- monoclinic ZrO2 [P21/c], (Ge(Zr) + F(O)) complex, charge 0, spin 1/2, on the O site with 3 Zr at a mean 2.09 Å, about C1 symmetry, nucleus: F with 2 Zr at 2.10 to 2.22 Å, part of the defect, 2.48 Å from the atom with the most spin: HSE06 (remark: this charge is never the stable one; in a test radical the isotropic part was over 25% off the all-electron value) ¹⁹F principal hyperfine coupling constant (smallest in magnitude) 254 MHz, intermediate-magnitude principal value of the ¹⁹F hyperfine tensor 255 MHz, largest-magnitude principal value of the ¹⁹F hyperfine tensor 380 MHz, AFC^core(¹⁹F) -22.6 MHz
- bilayer of GaSe-type Ga2SSe (Se-Ga-Ga-S from the bottom) on PtSe2 sliding from AbC AbbA to AbC BccB stacking, stacking listed bottom to top, anions in uppercase, layers strained to a common in-plane lattice constant: LDA (remark: not checked against measurements) lattice parameter 3.648 Å, change in the electrostatic potential jump, upper minus lower vacuum -120.1 mV, switchable vertical polarization in 2D (half the absolute difference in areal dipole density between the two states) 0.532 pC/m, sliding barrier per unit cell out of AbC AbbA stacking 18.62 meV per unit cell, ΔE_slide/A out of AbC AbbA stacking 1.616 meV/Å^2, activation energy for interlayer sliding from AbC BccB stacking 16.95 meV per unit cell